DFT results

r2SCAN gives Co₂NiPt₄Au₂ (space group No. 12) a net magnetization of 0.0 Bohr magnetons per atom.
r2SCAN+rVV10 predicts that CuPt-ordered In2SbAs (space group R3m) has a net magnetization of 0.0 Bohr magnetons per atom.
r2SCAN+rVV10 predicts that BeAl₆As₄Se₄ (space group No. 216) has a net magnetization of 0.0 Bohr magnetons per atom.
r2SCAN gives Er₂OS₂ (space group No. 14) (remark: 4f moments left out) a net magnetization of 0.0 Bohr magnetons per atom.
r2SCAN predicts that Cu₆Al₁₉Se₃₂ (space group No. 111) (remark: the magnetic order is undecided) has a net magnetization of 0.0 Bohr magnetons per atom.
r2SCAN gives HfCuGa (space group No. 216) a net magnetization of 0.0 Bohr magnetons per atom.
r2SCAN gives MgMn2P2 (space group P-3m1) a net magnetization of 0.0 Bohr magnetons per atom.
HSE06 gives BeB₂O₄ (space group No. 82) a net magnetization of 0.0 Bohr magnetons per atom.
r2SCAN+rVV10 predicts that PdAlTe₂ (space group No. 166) has a net magnetization of 0.0 Bohr magnetons per atom.
r2SCAN gives Pt₈Ga (space group No. 139) a net magnetization of 0.0 Bohr magnetons per atom.
r2SCANh predicts that Al7TiV7BO28 (space group P1) (remark: the magnetic order is undecided) has a net magnetization of 0.2 Bohr magnetons per atom.
r2SCAN predicts that CdP₂H (space group No. 20) has a net magnetization of 0.0 Bohr magnetons per atom.
rev-vdW-DF2 gives gudmundite (FeSbS) a net magnetization of 0.0 Bohr magnetons per atom.
r2SCAN gives CrOs₂Ir₄ (space group No. 194) a net magnetization of 0.0 Bohr magnetons per atom.
r2SCAN predicts that Ba₂Zr₇O₁₆ (space group No. 176) has a net magnetization of 0.0 Bohr magnetons per atom.
r2SCAN gives Zn₃In₃Al₄SnSbN₁₂ (space group No. 1) a net magnetization of 0.0 Bohr magnetons per atom.
r2SCAN predicts that Hf₅N₆ (space group No. 164) has a net magnetization of 0.0 Bohr magnetons per atom.
r2SCAN predicts that Li₅Ag₅Sc₆In₄O₂₀ (space group No. 12) has a net magnetization of 0.0 Bohr magnetons per atom.
r2SCAN gives V₈Si₉As₇ (space group No. 99) a net magnetization of 0.0 Bohr magnetons per atom.
r2SCAN+U gives Ti₁₁IrO₂₄ (space group No. 5) a net magnetization of 0.0 Bohr magnetons per atom.
r2SCAN predicts that Co5Ge (space group Cmme) has a net magnetization of 1.5 Bohr magnetons per atom.
r2SCAN gives Fe₂Ge (space group No. 164) a net magnetization of 1.6 Bohr magnetons per atom.
LDA predicts that Y2PdN (space group Cmcm) has a net magnetization of 0.0 Bohr magnetons per atom.
r2SCAN predicts that cubic Laves phase NbCo₂ has a net magnetization of 1.1 Bohr magnetons per atom.
r2SCAN gives Ni₃GeSi₅ (space group No. 164) a net magnetization of 0.0 Bohr magnetons per atom.
revTPSS predicts that CrTiN₂ (space group No. 141) has a net magnetization of 0.5 Bohr magnetons per atom.
r2SCAN predicts that HfZrRu₄Si₂ (space group No. 123) has a net magnetization of 0.0 Bohr magnetons per atom.
r2SCAN+rVV10 gives PbSi₂O₆ (space group No. 162) a net magnetization of 0.0 Bohr magnetons per atom.
r2SCAN+rVV10 gives W₂Re₃O₂N₈H₅ (space group No. 1) a net magnetization of 0.0 Bohr magnetons per atom.
r2SCAN+rVV10 predicts that CsBe6Si9P15 (space group C2/m) has a net magnetization of 0.0 Bohr magnetons per atom.
r2SCAN gives Y₂Sc₂Zr₃Ta₄C₈ (space group No. 12) a net magnetization of 0.0 Bohr magnetons per atom.
r2SCAN gives MgZr₃N₄ (space group No. 221) a net magnetization of 0.0 Bohr magnetons per atom.